Simulation summary

K2MgPd3F12 (C2/m) was studied in r²SCAN, where its energy of formation equals -2.2 eV per atom.

Sr2BiInO6 (Pn-3) was studied in r²SCAN, where its field gradient Vzz (Bi) equals -0.76 ×10²¹ V/m², its field gradient's asymmetry (Bi) equals 0.00, its quadrupole coupling size (Bi) equals 7.77 MHz, its highest NQR line (Bi) equals 1.29 MHz, its field gradient Vzz (In) equals -0.49 ×10²¹ V/m² and its field gradient's asymmetry (In) equals 0.00.

NiCoVS4 (Imma) was studied in r²SCAN, where its magnetisation equals 0.16 T and its spin polarisation at Fermi level equals -4 %.

Sr2Mg3Zn4Al (P-4m2) was studied in r²SCAN, where its absorption of a small sphere in water (400 to 700 nm) equals 22 μm²/μm³ and its absorption of a small sphere in water (700 to 1350 nm) equals 4.3 μm²/μm³.

Within r²SCAN, TaV5C6 (C2/m) is found to have a bulk modulus of 304 GPa.

Within r²SCAN, Zr2MnCoIr2Al2 (P-4m2) is found to have an interband ε2 (0.5 eV) of 27, an interband ε2 (0.75 eV) of 29, an interband ε2 (1 eV) of 25, an interband ε2 (1.25 eV) of 20, an interband ε2 (1.5 eV) of 16 and an interband ε2 (2 eV) of 14.

Within r²SCAN, FeNi3Pt4 (I4/mmm) is found to have a sizes of spin moments (with spin-orbit coupling, Fe) of 3.42 μB, a sizes of spin moments (with spin-orbit coupling, Ni) of 0.96 μB, a sizes of spin moments (with spin-orbit coupling, Pt) of 0.39 μB and a net spin moment (with spin-orbit coupling) of 7.51 μB per formula unit.

Within r²SCAN, La5Ge2C2 (Pbam) is found to have an electrons per atom (filled shells, Ge 4p) of 3.1, a band centre from the Fermi level (filled shells, Ge 4p) of -1.58 eV, an electrons per atom (filled shells, C 2p) of 3.0 and a band centre from the Fermi level (filled shells, C 2p) of -3.90 eV.

SrAu9Al3 (C2/m) was studied in r²SCAN, where its interband ε2 (0.5 eV) equals 100, its interband ε2 (0.75 eV) equals 83, its interband ε2 (1 eV) equals 56, its interband ε2 (1.25 eV) equals 36, its interband ε2 (1.5 eV) equals 26 and its interband ε2 (2 eV) equals 14.

Within r²SCAN, Pb3Ga10GeO20 (C2/m) is found to have a mean Bader charge (Pb) of 1.45 e, a mean Bader charge (Ga) of 1.96 e, a mean Bader charge (Ge) of 2.53 e and a mean Bader charge (O) of -1.32 e.

Within r²SCAN, BaMnRuP2 (I-4m2) is found to have a site moments (Mn) of 2.84 μB, a site moments (Ru) of -0.30 μB and a site moments (P) of -0.09 μB.

La6SiAs2S3 (C2/m) was studied in r2SCAN+rVV10, where its colour CIELAB (L*) equals 58, its colour CIELAB (a*) equals -2, its colour CIELAB (b*) equals -5 and its colour CIELAB (C*) equals 6.

Within HSE, SrGeMoO5 (C2/c) is found to have a theoretical least direct gap of 1.29 eV.

Within r2SCAN+rVV10, Ba4SbPO (I4mm) is found to have a mean Bader charge (Ba) of 1.33 e, a mean Bader charge (Sb) of -1.92 e, a mean Bader charge (P) of -1.94 e and a mean Bader charge (O) of -1.46 e.

NaHgRhF6 (P-31c) was studied in r²SCAN, where its mean Bader basin volume (Na) equals 7.7 Å³, its mean Bader basin volume (Hg) equals 18.8 Å³, its mean Bader basin volume (Rh) equals 12.0 Å³ and its mean Bader basin volume (F) equals 14.3 Å³.

Fe2Mo2O7(SeO3)2·H2O (C2/c) was studied in r2SCAN+U, where its energy above hull equals 0.0 meV/atom and its density equals 4.19 g/cm³. Experiment gives Fe2Mo2O7(SeO3)2·H2O (C2/c) a density of 4.223 g/cm³ (calculated from cell, X-ray diffraction).